Calculated properties

C₂₂H₁₆O₂ (No. 1) / r2SCAN+rVV10 / energy above the convex hull: 185 meV per atom / energy of cohesion: 5.39 eV atom⁻¹ / ρ: 1.37 g/cc
Cs₂RhF₆ (No. 139) / r2SCAN shifted to the HSE06 gap / calculated absorption onset energy minus bandgap: 2.84 eV / direct absorption onset at α = 10 μm⁻¹: 5.32 eV / optical absorption coefficient for vertical transitions at a wavelength of 589 nm: 0.00 per μm / theoretical maximum power conversion efficiency of a 0.5 μm thick solar cell from direct absorption: 1.7 %